DFT results

crystal	space group	method	result
Pt₄Be₃	I4/mmm	phonons alone in r²SCAN, at 300 K	mean free path of electrons at 300 K in r2SCAN 20.5 nm
Y₂MgRh	Fm-3m	r²SCAN	volume 22.8 Å³ per atom